CaY2Cu6 [P6/mmm], (10-10) surface, 18.8 Å film; SG4; calculated band gap: 0.00 eV
beta-CrRbCl3, (100) facet, 12.0 Å film; HSE06 (remark: not the ground state); IP: 5.09 eV
Sr6TiMnSn2O14 [Amm2]; PBEsol; formation enthalpy: -2.60 eV atom⁻¹
tetragonal IrCs2FCl5 [I4mm], (100) facet, 10.7 Å film; HSE06; highest spin moment of any atom: 0.591 μ_B
orthorhombic ordered LaSe0.5S1.5 [Imm2]; HSE06; formation enthalpy: -2.02 eV atom⁻¹
tetragonal Ni4CaSb2 [P4_2/mnm], (100) facet, 7.5 Å film; LDA; density of states within about 0.2 eV of the Fermi energy: 0.970 states/eV per atom
hexagonal Ir2Cr [P-62m], (10-10) facet, 18.5 Å film; r2SCAN (remark: doubtful: it includes the strain energy of another functional's geometry); surface energy γ: 2.23 J/m^2
monoclinic ZnMgSr4SbAs3 [Cm]; MACE-MPA-0+D3(BJ) (machine-learned potential); aggregate shear-wave velocity VS: 2.205 km/s; Debye temperature from elastic constants: 240.2 K